{"compound": "LaBiFe2O6", "space_group": "Pmc21", "method": "DFT-r2SCAN", "average volume per atom [Å^3/atom]": 12.1}
{"compound": "CdGaAsPo", "space_group": "P3m1", "method": "DFT-r2SCAN", "formation enthalpy [eV per atom]": -0.23}
{"compound": "Cu2GeO5", "space_group": "Pnma", "method": "DFT-r2SCAN", "volumetric mass density [g/cm^3]": 4.97, "energy relative to competing phases [meV per atom]": 171, "cohesive energy per atom [eV per atom]": 4.14}
{"compound": "pyrite platinum pernitride", "method": "DFT-r2SCAN", "formation enthalpy [eV per atom]": 0.35}
{"compound": "Mg3Ru2In5", "space_group": "Pm", "method": "DFT-r2SCAN", "theoretical bandgap energy [eV]": 0.00}
{"compound": "MgCoTe3", "space_group": "P4/mmm", "method": "r2SCAN+rVV10", "total magnetic moment per atom [μB per atom]": 0.31}
{"compound": "Zn3InAsTe3", "space_group": "Pmm2", "method": "r2SCAN+rVV10", "total magnetic moment per atom [μB per atom]": 0.00}
{"compound": "Pt2Si", "space_group": "I4/mmm", "lab value": "density 16.268 g/cm³ (X-ray)", "method": "DFT-r2SCAN", "volumetric mass density [g/cm^3]": 14.99, "cohesive energy per atom [eV per atom]": 6.11, "DOS at EF [per eV per atom]": 0.235}
{"compound": "Mn2Co3Ir", "space_group": "P3m1", "method": "DFT-r2SCAN", "shear modulus μ [GPa]": 87, "Young modulus [GPa]": 225}
{"compound": "Cu3HfO5", "space_group": "P-1", "method": "DFT-r2SCAN", "largest site-resolved magnetic moment [Bohr magnetons]": 0.60, "Js [T]": 0.00, "magnetic energy difference ΔE = E_other − EFM (lowest-energy other order) [meV per magnetic atom]": -42}
{"compound": "Mn2MoF7", "space_group": "Cc", "method": "r2SCAN+U", "largest site-resolved magnetic moment [Bohr magnetons]": 4.16, "Js [T]": 0.00, "magnetic energy difference ΔE = E_other − EFM (lowest-energy other order) [meV per magnetic atom]": -17}
{"compound": "Nb2SiO5", "space_group": "P-1", "method": "DFT-r2SCAN", "formation enthalpy [eV per atom]": -2.68}
{"compound": "Ba2NiRuTe6", "space_group": "P2_12_12", "method": "DFT-r2SCAN", "formation enthalpy [eV per atom]": -0.97}
{"compound": "MgSc3GeN5", "space_group": "Pm", "method": "DFT-r2SCAN", "formation enthalpy [eV per atom]": -1.54}
{"compound": "NbGe6", "space_group": "I4/mmm", "method": "DFT-r2SCAN", "total magnetic moment per atom [μB per atom]": 0.00}
{"compound": "SrCaAgF5", "space_group": "Cmcm", "method": "DFT-r2SCAN", "formation enthalpy [eV per atom]": -3.45}